compound	system	method	remark	excess s-electron population in the atomic sphere over that of the same atom in the absence of the defect
a-InGaZnO4 (cooling rate 3 K/ps)	In atom (with a share of the trapped electrons; neighbours O at 2.09, 2.31, 2.35 and 2.45 Å; nearest metal Ga at 2.82 Å; 1.87 Å from the defect) at an O vacancy (charge 0; the missing O was bonded to 1 In and 2 Ga; nearest metals Ga at 1.7 Å, In at 1.9 Å, Ga at 2.4 Å, In at 3.3 Å and Ga at 3.4 Å)	DFT-r2SCAN	a learned potential made the glass	0.15